{"compound": "orthorhombic Ta2MoWIr6Co6", "space_group": "Imm2", "method": "r²SCAN", "remark": "doubtful: the cells may be in different spin or electronic states, so their differences needn't come from the stated change", "ρ [g/cm³]": 16.85, "⟨d_NN⟩ [Å]": 2.562, "average nearest-neighbor distance around W (CN = 12) [Å]": 2.664, "average nearest-neighbor distance around Mo (CN = 12) [Å]": 2.664}
{"compound": "monoclinic Cu4Sn3SiP8", "space_group": "C2", "method": "r²SCAN", "ρ [g/cm³]": 4.569, "⟨d_NN⟩ [Å]": 2.308, "lattice constant a [Å]": 7.687, "lattice parameter b [Å]": 10.90, "unit-cell edge length c [Å]": 7.690, "angle between the a and c axes of the conventional cell [degrees]": 90.41}
{"compound": "tetragonal MoInO4", "space_group": "I4_1md", "method": "r²SCAN", "ρ [g/cm³]": 6.298, "⟨d_NN⟩ [Å]": 1.972, "lattice constant a [Å]": 6.718, "unit-cell edge length c [Å]": 6.421, "average nearest-neighbor distance around In (CN = 6) [Å]": 2.157}
{"compound": "Se4TeO", "space_group": "C2", "method": "rev-vdW-DF2", "ρ [g/cm³]": 4.928, "lattice constant a [Å]": 9.430, "lattice parameter b [Å]": 9.497, "angle between the a and c axes of the conventional cell [degrees]": 93.58}
{"compound": "Rb2NbI6", "space_group": "Fm-3m", "method": "r²SCAN", "ρ [g/cm³]": 4.478, "⟨d_NN⟩ [Å]": 3.084, "lattice constant a [Å]": 11.50, "average nearest-neighbor distance around Rb (CN = 12) [Å]": 4.066}
{"compound": "monoclinic Mn3FeB4", "space_group": "Pc", "method": "GGA-PBEsol", "ρ [g/cm³]": 6.840, "⟨d_NN⟩ [Å]": 1.963, "lattice constant a [Å]": 4.122, "lattice parameter b [Å]": 4.122, "unit-cell edge length c [Å]": 7.818, "angle between the a and c axes of the conventional cell [degrees]": 105.3}
{"compound": "FrRbK2BrCl3", "space_group": "Pm", "method": "r²SCAN", "ρ [g/cm³]": 3.205, "⟨d_NN⟩ [Å]": 3.235, "lattice constant a [Å]": 8.166, "lattice parameter b [Å]": 4.677, "unit-cell edge length c [Å]": 8.244, "angle between the a and c axes of the conventional cell [degrees]": 109.5}
{"compound": "Mo2CoIr2Si4", "space_group": "Imm2", "method": "r²SCAN", "ρ [g/cm³]": 9.015, "⟨d_NN⟩ [Å]": 2.394, "lattice constant a [Å]": 4.035, "lattice parameter b [Å]": 11.91, "unit-cell edge length c [Å]": 5.731, "average nearest-neighbor distance around Co (CN = 8) [Å]": 2.385}
{"compound": "trigonal Ti3NbS8", "space_group": "P-3m1", "method": "r2SCAN+D3(BJ)", "ρ [g/cm³]": 3.586, "⟨d_NN⟩ [Å]": 2.423, "lattice constant a [Å]": 6.781, "unit-cell edge length c [Å]": 5.733, "average nearest-neighbor distance around Ti (CN = 6) [Å]": 2.422, "average nearest-neighbor distance around Nb (CN = 6) [Å]": 2.452}
{"compound": "monoclinic NaLiMnI2Br2", "space_group": "C2", "method": "r²SCAN", "ρ [g/cm³]": 3.494, "⟨d_NN⟩ [Å]": 2.628, "lattice constant a [Å]": 9.364, "lattice parameter b [Å]": 9.556, "unit-cell edge length c [Å]": 6.912, "angle between the a and c axes of the conventional cell [degrees]": 130.0}
{"compound": "tetragonal Ti8Ta4Co3Ni", "space_group": "I4/mmm", "method": "r²SCAN", "ρ [g/cm³]": 9.126, "⟨d_NN⟩ [Å]": 2.646, "lattice constant a [Å]": 6.002, "unit-cell edge length c [Å]": 13.56, "average nearest-neighbor distance around Ni (CN = 8) [Å]": 2.594, "average nearest-neighbor distance around Co (CN = 8) [Å]": 2.580}
{"compound": "Ca4As2ClI", "space_group": "C2/m", "method": "HSE", "ρ [g/cm³]": 3.366, "⟨d_NN⟩ [Å]": 2.994, "average nearest-neighbor distance around Cl (CN = 6) [Å]": 3.153}
{"compound": "monoclinic AgAuAsPO4", "space_group": "Pm", "method": "r2SCAN+D3(BJ)", "ρ [g/cm³]": 6.499, "⟨d_NN⟩ [Å]": 1.764, "lattice constant a [Å]": 5.371, "lattice parameter b [Å]": 2.819, "unit-cell edge length c [Å]": 16.11, "angle between the a and c axes of the conventional cell [degrees]": 95.99}
{"compound": "Ti5S4", "space_group": "I4/m", "method": "r²SCAN", "ρ [g/cm³]": 4.117, "⟨d_NN⟩ [Å]": 2.475, "lattice constant a [Å]": 9.388, "unit-cell edge length c [Å]": 3.364, "average nearest-neighbor distance around S (CN = 6) [Å]": 2.497}
{"compound": "monoclinic ordered ZrTe0.5Se1.5", "space_group": "Cm", "method": "GGA-PBEsol", "ρ [g/cm³]": 6.915, "⟨d_NN⟩ [Å]": 2.770, "lattice constant a [Å]": 10.38, "lattice parameter b [Å]": 3.645, "unit-cell edge length c [Å]": 7.987, "angle between the a and c axes of the conventional cell [degrees]": 119.6}
{"compound": "orthorhombic Rb2Na2MgCd3Bi4", "space_group": "Fmm2", "method": "r²SCAN", "ρ [g/cm³]": 5.724, "⟨d_NN⟩ [Å]": 3.175, "lattice constant a [Å]": 9.593, "lattice parameter b [Å]": 9.606, "unit-cell edge length c [Å]": 17.81, "average nearest-neighbor distance around Mg (CN = 4) [Å]": 2.996}
{"compound": "hexagonal YErNi6Si4", "space_group": "P6/mmm", "method": "GGA-PBEsol", "remark": "not the ground state", "ρ [g/cm³]": 7.388, "⟨d_NN⟩ [Å]": 2.427, "lattice constant a [Å]": 5.095, "unit-cell edge length c [Å]": 7.206, "average nearest-neighbor distance around Y (CN = 18) [Å]": 3.059, "average nearest-neighbor distance around Er (CN = 18) [Å]": 3.062}
{"compound": "triclinic Ba3SrSn2Te6", "space_group": "P1", "method": "HSE", "remark": "doubtful: the cells may differ in a second way, such as a distortion that only some of them made, so their differences needn't come from the stated change", "ρ [g/cm³]": 5.191, "⟨d_NN⟩ [Å]": 3.161, "lattice parameter b [Å]": 8.317, "unit-cell edge length c [Å]": 9.659}
{"compound": "orthorhombic Mn2Fe4Ni", "space_group": "Imm2", "method": "r²SCAN", "ρ [g/cm³]": 7.420, "⟨d_NN⟩ [Å]": 2.569, "average nearest-neighbor distance around Ni (CN = 12) [Å]": 2.602}
{"compound": "rhombohedral Ti2CoIr3", "space_group": "R-3m", "method": "r²SCAN", "ρ [g/cm³]": 13.71, "⟨d_NN⟩ [Å]": 2.573, "lattice constant a [Å]": 5.133, "unit-cell edge length c [Å]": 11.65, "average nearest-neighbor distance around Co (CN = 6) [Å]": 2.442, "average nearest-neighbor distance around Ir (CN = 6) [Å]": 2.525}
{"compound": "monoclinic AlIn2N2Sb", "space_group": "Cm", "method": "r²SCAN", "ρ [g/cm³]": 6.018, "⟨d_NN⟩ [Å]": 2.118, "average nearest-neighbor distance around Sb (CN = 4) [Å]": 2.698}
{"compound": "monoclinic Sr8TeSe3H8", "space_group": "C2/m", "method": "HSE", "ρ [g/cm³]": 4.267, "⟨d_NN⟩ [Å]": 2.628, "lattice constant a [Å]": 11.36, "lattice parameter b [Å]": 11.36, "unit-cell edge length c [Å]": 7.066, "angle between the a and c axes of the conventional cell [degrees]": 113.6}
{"compound": "orthorhombic Co4Zn4Sn2SiGe", "space_group": "Imm2", "method": "r²SCAN", "ρ [g/cm³]": 7.520, "⟨d_NN⟩ [Å]": 2.406, "lattice constant a [Å]": 5.375, "lattice parameter b [Å]": 8.568, "unit-cell edge length c [Å]": 8.011, "average nearest-neighbor distance around Si (CN = 10) [Å]": 2.648}
{"compound": "monoclinic Sc6AsP2Sb2Bi", "space_group": "C2/m", "method": "r²SCAN", "ρ [g/cm³]": 5.279, "⟨d_NN⟩ [Å]": 2.748, "lattice constant a [Å]": 17.53, "lattice parameter b [Å]": 3.957, "unit-cell edge length c [Å]": 8.066, "angle between the a and c axes of the conventional cell [degrees]": 105.0}